DFT results

compound & space group & system & theory & remark & result \\
\hline
Re₂BiO₆ & No. 15 & - & DFT (PBEsol) & - & 300 K nanowire resistivity for a square cross section 8 nm on a side 51.1 μΩ-cm \\
ordered In₀.₂₅Ga₀.₇₅N & No. 215 & - & r²SCAN+rVV10 & - & magnetic moment 0.00 μB per atom \\
YScSe2 & R-3m & - & DFT (PBEsol) & - & ρ_calc 5.68 g/cm³; energy above the convex hull of competing phases 26 meV/atom; DOS(E_F) 0.54 per eV per atom \\
ZnHg₆Na & No. 121 & - & r²SCAN+rVV10 & - & magnetic moment 0.00 μB per atom \\
ZnCuS₂ & No. 160 & (0001) slab & DFT (r2SCAN) & - & γ_surf 0.38 J/m² \\
Ga₂Ir₂NbTaLi₂ & No. 160 & - & r²SCAN+rVV10 & - & formation enthalpy -0.65 eV per atom \\
Sn₄BiPTe₄ & No. 62 & - & DFT (r2SCAN) & - & magnetic moment 0.00 μB per atom \\
palladium ditelluride (PdTe₂) & No. 62 & start: r²SCAN & G0W0@r²SCAN & - & G0W0 quasiparticle lifetime of electrons 2 eV above the Fermi level 4.6 fs; G₀W₀ IMFP for 2 eV electrons 2.0 nm; G0W0 hole lifetime at 2 eV 7.5 fs; inelastic mean free path (IMFP) of 2 eV holes from G₀W₀ 3.1 nm; G₀W₀ IMFP for 5 eV electrons 2.1 nm \\
YTaRu4Sn2 & P4/mmm & temperature: 300 & Boltzmann equation in r²SCAN & without scattering by electrons & κ_l,avg at T = 300 K (r²SCAN) 12.3 W m⁻¹ K⁻¹; r2SCAN BTE phonon thermal conductivity κ_ph in the direction of poorest heat conduction at 300 K 10.46 W m⁻¹ K⁻¹; κ_L,max/κ_L,min at 300 K (r2SCAN, BTE) 1.26 \\
AlInY & No. 194 & - & DFT (r2SCAN) & - & formation enthalpy -0.53 eV per atom \\
Ni₂LiH₄ & No. 63 & spin-orbit: if heavy & r²SCAN with the coupling to phonons & - & electronic heat capacity coefficient calculated with r2SCAN, after any correction for spin-orbit interaction 3.35 mJ/(mol K²) \\
ThPb₅K₃F₁₇ & No. 1 & - & DFT (r2SCAN) & - & mean atomic volume 16.4 Å³ per atom \\